Simulation summary

Task: estimate the PBEsol + dilute-defect thermodynamics with r2SCAN vibrations result for Ni on Al's site in Ni2Al3 in P-3m1 (site of multiplicity 2 and symmetry 3m.) (remark: not checked against measurements).
Answer: log10 of the equilibrium defect site fraction (per lattice site) at 400 °C, on-stoichiometry -17.5, base-10 logarithm of the equilibrium number of defects per lattice site at 400 °C in off-stoichiometric material with 0.2 at.% excess aluminum -19.1 and base-10 logarithm of the equilibrium number of defects per lattice site at 400 °C in off-stoichiometric material with 0.2 at.% excess nickel -15.1

Q: What does r2SCAN + dilute-defect thermodynamics with r2SCAN vibrations give for interstitial silicon (Siᵢ) in titanium disilicide (TiSi₂) in Fddd (Si-Si dumbbell on Si's site, lowest such form found, with a the shortest axis and c the longest) (remark: not checked against measurements)?
A: The log10 of the equilibrium defect site fraction (per lattice site) at 400 °C, on-stoichiometry is -16.1, the base-10 logarithm of the equilibrium number of defects per lattice site at 400 °C in off-stoichiometric material with 0.2 at.% excess silicon is -10.1 and the base-10 logarithm of the equilibrium number of defects per lattice site at 400 °C in off-stoichiometric material with 0.2 at.% excess titanium is -20.7.

Task: estimate the r2SCAN + dilute-defect thermodynamics with r2SCAN vibrations result for Si on Ni's site paired with interstitial Ni in NiSi in Pnma (lowest such form found) (remark: not checked against measurements).
Answer: log10 of the equilibrium defect site fraction (per lattice site) at 400 °C, on-stoichiometry -18.5, base-10 logarithm of the equilibrium number of defects per lattice site at 400 °C in off-stoichiometric material with 0.2 at.% excess nickel -23.8 and base-10 logarithm of the equilibrium number of defects per lattice site at 400 °C in off-stoichiometric material with 0.2 at.% excess silicon -12.2

Q: What does RPBE + dilute-defect thermodynamics with r2SCAN vibrations give for interstitial tungsten (Wᵢ) in pentatungsten trisilicide (W₅Si₃) in I4/mcm (in an open site, not as a dumbbell, lowest such form found) (remark: not checked against measurements)?
A: The log10 of the equilibrium defect site fraction (per lattice site) at 400 °C, on-stoichiometry is -37.3, the base-10 logarithm of the equilibrium number of defects per lattice site at 400 °C in off-stoichiometric material with 0.2 at.% excess silicon is -38.6 and the base-10 logarithm of the equilibrium number of defects per lattice site at 400 °C in off-stoichiometric material with 0.2 at.% excess tungsten is -36.8.

Task: estimate the RPBE + dilute-defect thermodynamics with r2SCAN vibrations result for interstitial rhodium (Rhᵢ) in rhodium aluminide (RhAl) in Pm3̄m (Rh-Rh dumbbell on Rh's site, oriented about ⟨101⟩) (remark: not checked against measurements).
Answer: log10 of the equilibrium defect site fraction (per lattice site) at 400 °C, on-stoichiometry -44.0, base-10 logarithm of the equilibrium number of defects per lattice site at 400 °C in off-stoichiometric material with 0.2 at.% excess aluminum -48.7 and base-10 logarithm of the equilibrium number of defects per lattice site at 400 °C in off-stoichiometric material with 0.2 at.% excess rhodium -39.3

Q: What does PBEsol + dilute-defect thermodynamics with r2SCAN vibrations give for a nickel antisite on the aluminum site (NiAl) in Al₃Ni₅ in Cmmm (site of multiplicity 2 and symmetry mmm, with the a axis shorter than b) (remark: not checked against measurements)?
A: The log10 of the equilibrium defect site fraction (per lattice site) at 400 °C, on-stoichiometry is -4.0, the base-10 logarithm of the equilibrium number of defects per lattice site at 400 °C in off-stoichiometric material with 0.2 at.% excess aluminum is -5.3 and the base-10 logarithm of the equilibrium number of defects per lattice site at 400 °C in off-stoichiometric material with 0.2 at.% excess nickel is -2.7.

Q: What does PBEsol + dilute-defect thermodynamics with r2SCAN vibrations give for a copper monovacancy (VCu) in AlCu₃ in Pmmn (site of multiplicity 4 and symmetry m.., with the a axis shorter than b) (remark: the same calculation in r2SCAN missed its lab check on diffusion in compounds)?
A: The log10 of the equilibrium defect site fraction (per lattice site) at 400 °C, on-stoichiometry is -8.0, the base-10 logarithm of the equilibrium number of defects per lattice site at 400 °C in off-stoichiometric material with 0.2 at.% excess aluminum is -7.9 and the base-10 logarithm of the equilibrium number of defects per lattice site at 400 °C in off-stoichiometric material with 0.2 at.% excess copper is -8.2.

Q: What does PBEsol + dilute-defect thermodynamics with r2SCAN vibrations give for Lu_Al antisite paired with an Al interstitial in LuAl₂ in Fd3̄m (lowest such form found) (remark: not checked against measurements)?
A: The log10 of the equilibrium defect site fraction (per lattice site) at 400 °C, on-stoichiometry is -30.4, the base-10 logarithm of the equilibrium number of defects per lattice site at 400 °C in off-stoichiometric material with 0.2 at.% excess aluminum is -35.3 and the base-10 logarithm of the equilibrium number of defects per lattice site at 400 °C in off-stoichiometric material with 0.2 at.% excess lutetium is -25.5.

Q: What does PBEsol + dilute-defect thermodynamics with r2SCAN vibrations give for a vanadium antisite on the aluminum site in vanadium trialuminide (Al₃V) in I4/mmm (site of multiplicity 2 and symmetry 4/mmm, D022 structure) (remark: not checked against measurements)?
A: The log10 of the equilibrium defect site fraction (per lattice site) at 400 °C, on-stoichiometry is -9.1, the base-10 logarithm of the equilibrium number of defects per lattice site at 400 °C in off-stoichiometric material with 0.2 at.% excess aluminum is -17.5 and the base-10 logarithm of the equilibrium number of defects per lattice site at 400 °C in off-stoichiometric material with 0.2 at.% excess vanadium is -2.7.

Task: estimate the PBEsol + dilute-defect thermodynamics with r2SCAN vibrations result for a silicon antisite on the yttrium site (SiY) in yttrium monosilicide (YSi) in Cmcm (lowest such form found) (remark: not checked against measurements).
Answer: log10 of the equilibrium defect site fraction (per lattice site) at 400 °C, on-stoichiometry -17.6, base-10 logarithm of the equilibrium number of defects per lattice site at 400 °C in off-stoichiometric material with 0.2 at.% excess silicon -3.1 and base-10 logarithm of the equilibrium number of defects per lattice site at 400 °C in off-stoichiometric material with 0.2 at.% excess yttrium -45.5

Task: estimate the r2SCAN + dilute-defect thermodynamics with r2SCAN vibrations result for Mo on Si's site paired with interstitial Si in Mo3Si in Pm-3n (lowest such form found) (remark: not checked against measurements).
Answer: log10 of the equilibrium defect site fraction (per lattice site) at 400 °C, on-stoichiometry -51.1, base-10 logarithm of the equilibrium number of defects per lattice site at 400 °C in off-stoichiometric material with 0.2 at.% excess molybdenum -48.6 and base-10 logarithm of the equilibrium number of defects per lattice site at 400 °C in off-stoichiometric material with 0.2 at.% excess silicon -53.6

Task: estimate the RPBE + dilute-defect thermodynamics with r2SCAN vibrations result for interstitial Ni in Ni3Si in Pm-3m (Ni-Ni dumbbell on Ni's site, oriented about ⟨100⟩) (remark: not checked against measurements; uses lower magnetic states in which it wasn't relaxed).
Answer: log10 of the equilibrium defect site fraction (per lattice site) at 400 °C, on-stoichiometry -19.5, base-10 logarithm of the equilibrium number of defects per lattice site at 400 °C in off-stoichiometric material with 0.2 at.% excess nickel -18.4 and base-10 logarithm of the equilibrium number of defects per lattice site at 400 °C in off-stoichiometric material with 0.2 at.% excess silicon -20.7